DFT results

1. monoclinic Sr<sub>2</sub>Bi<sub>2</sub>O<sub>5</sub> (strontium bismuth oxide) (space group P2<sub>1</sub>/m, monoclinic): r²SCAN density 6.55 g/cm³, energy above competing phases -26 meV/atom, cohesive energy 4.61 eV/atom [measured: Sr2Bi2O5 (phase not stated): density = 6.628 g/cm³ (from XRD lattice parameters)]
2. SrCa2O3 (space group P-3m1): an optimally tuned hybrid with spin-orbit coupling computed band gap 5.99 eV